First-principles data

## ZnNiMnO4 in Imma
r²SCAN+U results
shear modulus: 72.3 GPa
Young's modulus: 192 GPa

## SmBiTe3 in R3m
HSE06+D3 results
remark: 4f levels left out
calculated band gap: 1.14 eV

## Ti7V(CO3)16 in P-1
r2SCAN results
bulk modulus: 37 GPa

## Hf3Ni3Sb4 in I-43d
HSE06+D3 results
formation energy: -0.82 eV/atom

## Hf3SnO8 in P1
HSEsol results
magnetic moment: 0.00 μB/atom

## K8Li8Pb7TiF48 in P312
PBE0 results
density: 3.87 g/cm³
energy above competing phases: 1 meV/atom

## CaCuSn3 in Cmmm
r2SCAN results
volume: 25.0 Å³/atom

## In6MoO12 in R-3
r²SCAN, of the electrons alone, at long wavelengths results
refractive index: 2.279
birefringence: 0.081